Formula  Symmetry  Theory  Result
AlGa3PSb3  Pm  GGA-PBEsol  highest zone-centre vibration of the computed cell 380.3 cm⁻¹; energy of mixing from Ga4PSb3 and Al4PSb3 in the Amm2 structure 1.780 meV/atom
ordered Al0.75Ga0.25P  P-43m  GGA-PBE  highest zone-centre vibration of the computed cell 425.1 cm⁻¹; energy of mixing from GaP and AlP in the F-43m structure 2.252 meV/atom
Al2YLaO6  R32  MACE-MPA-0 (machine-learned potential)  highest zone-centre vibration of the computed cell 730.5 cm⁻¹
ZnHgSTe  R3m  r²SCAN  highest zone-centre vibration of the computed cell 297.0 cm⁻¹
SnSi3  P3m1  PET-OMAD-S (machine-learned potential)  highest zone-centre vibration of the computed cell 443.1 cm⁻¹; energy of mixing from Si and Sn in the P63/mmc structure 126.4 meV/atom
ordered InSb0.5As0.5  P-4m2  r²SCAN+D4  highest zone-centre vibration of the computed cell 199.2 cm⁻¹; energy of mixing from InSb and InAs in the F-43m structure 24.69 meV/atom
AlGa3N4  P-43m  GGA-PBE  highest zone-centre vibration of the computed cell 674.9 cm⁻¹; energy of mixing from AlN and GaN in the F-43m structure 1.999 meV/atom
gallium mononitride  R-3m  GGA-PBEsol  highest zone-centre vibration of the computed cell 861.4 cm⁻¹
NiCuSe2  P3m1  SevenNet-l3i5 (machine-learned potential)  highest zone-centre vibration of the computed cell 242.2 cm⁻¹
germanium-I  -  Tersoff (force field)  highest zone-centre vibration of the computed cell 329.9 cm⁻¹
NbTaK2O6  Imm2  r²SCAN  highest zone-centre vibration of the computed cell 914.2 cm⁻¹
AlBP2  P-4m2  GGA-PBE  highest zone-centre vibration of the computed cell 656.3 cm⁻¹
GaIn2Sc2Y2N7  Imm2  PET-OMat-S (machine-learned potential)  highest zone-centre vibration of the computed cell 607.9 cm⁻¹
ordered AlAs0.5P0.5  P-4m2  r²SCAN  highest zone-centre vibration of the computed cell 416.3 cm⁻¹; energy of mixing from AlP and AlAs in the F-43m structure 6.905 meV/atom
AlGaO3  R3c  GGA-PBEsol  highest zone-centre vibration of the computed cell 701.8 cm⁻¹; energy of mixing from Al2O3 and Ga2O3 in the R-3c structure 4.057 meV/atom
AlSc2YN4  Pmm2  GGA-PBEsol  highest zone-centre vibration of the computed cell 676.2 cm⁻¹
caesium cadmium triiodide  Pm-3m  GGA-PBEsol  highest zone-centre vibration of the computed cell 132.1 cm⁻¹
Sn3Sr2BaO9  P-3m1  GGA-PBE  highest zone-centre vibration of the computed cell 749.2 cm⁻¹
zinc blende tin monocarbide  -  GGA-PBEsol  highest zone-centre vibration of the computed cell 631.3 cm⁻¹
rock salt potassium bromide  Fm-3m  r²SCAN  highest zone-centre vibration of the computed cell 126.0 cm⁻¹
Ga2AgLiTe4  I-4  PBE+D3  highest zone-centre vibration of the computed cell 334.7 cm⁻¹
Zn4Ge2SnSiN8  P1  GGA-PBE  highest zone-centre vibration of the computed cell 803.7 cm⁻¹; energy of mixing from Zn2GeSiN4 and Zn2GeSnN4 in the Pc structure -0.384 meV/atom; hole mass (harmonic mean over directions) 0.508 m_e
BiK3S4  Cmc21  PET-OMat-S+D3(BJ) (machine-learned potential)  highest zone-centre vibration of the computed cell 313.5 cm⁻¹
K3RbPd6Te8  C2  MACE-MPA-0 (machine-learned potential)  highest zone-centre vibration of the computed cell 183.2 cm⁻¹; energy of mixing from Rb2Pd3Te4 and K2Pd3Te4 in the Fddd structure 0.814 meV/atom
Sn2GeCSi8  Cm  GFN1-xTB (tight binding)  highest zone-centre vibration of the computed cell 552.6 cm⁻¹
ordered Sc0.25Al0.75N  Pm-3m  r²SCAN  highest zone-centre vibration of the computed cell 725.8 cm⁻¹; energy of mixing from ScN and AlN in the Fm-3m structure 180.8 meV/atom
WMoZr2O10  Cm  MACE-MPA-0 (machine-learned potential)  highest zone-centre vibration of the computed cell 862.1 cm⁻¹
ordered Sn0.5Si0.5O2  Cmmm  GGA-PBEsol  highest zone-centre vibration of the computed cell 826.2 cm⁻¹
ordered Zn0.5Cd0.5As2  F222  r²SCAN  highest zone-centre vibration of the computed cell 260.8 cm⁻¹; energy of mixing from CdAs2 and ZnAs2 in the I4122 structure -3.468 meV/atom
NaCl-type silver monoiodide  -  SevenNet-0 (machine-learned potential)  highest zone-centre vibration of the computed cell 76.76 cm⁻¹
InBN2  P-4m2  PET-OMAD-S (machine-learned potential)  highest zone-centre vibration of the computed cell 890.2 cm⁻¹
InAgKCsCl6  F-43m  GGA-PBEsol  highest zone-centre vibration of the computed cell 284.2 cm⁻¹